Simulation summary

gaseous HfCp2(OH)2, name: bis(cyclopentadienyl)dihydroxohafnium by r²SCAN-D4//ωB97X-D3(BJ) (remark: not checked against measurements) → vertical IE 7.92 eV, adiabatic ionisation potential (AIP) 7.46 eV
R3m InGaZnO₄ with 11.1% of the In atoms replaced by Ta (1.4×10²¹ cm⁻³), neutral impurities arranged periodically in a crystal with distinct Ga and Zn layers, at the pure host's r2SCAN lattice constants by r2SCAN (remark: not checked against measurements) → average relative lattice constant change expected on relaxing the supercell 0.307 %, stress-free strain along c 0.419 %, linear strain transverse to c on releasing the cell constraint 0.251 %, doping-induced linear strain coefficient β (ε = βN) 2.25 Å^3, computed energy gap change attributable purely to doping-induced lattice strain -0.038 eV
a Si dangling bond (backed by three O) with added O near the interface of SiO2 on the polar faces of 4H-SiC, 4.6 Å into the amorphous SiO2 from interface 1, the Si face, (0001), of 4H-SiC against SiO2 by TASK (remark: one site in one model; shallow levels aren't counted; a lower structure may be missing; the passivant also bonds to other atoms) → stable charge state q at EF = EV (4H-SiC) 0.00 e, equilibrium charge state at EF = EC in 4H-SiC -1 e
MoO(OH)Br₂_ads + H_ads → MoOBr₂_ads + H₂O_ads on the Si termination of hexagonal MoSi₂(101̄1) by optB88-vdW//rev-vdW-DF2 (remark: the same calculation in rev-vdW-DF2 missed its lab check; only an estimate, as no saddle converged) → Ea relative to separately adsorbed reactants 1.27 eV